DFT results

hybrid DFT (HSE06) gives monoclinic Be3CdSe2Te2 [C2, #5] (remark: doubtful: it includes the strain energy of another functional's geometry) a Be2SeTe–Cd2SeTe mixing energy (I-42d endmembers as reference) of 49.97 meV atom⁻¹.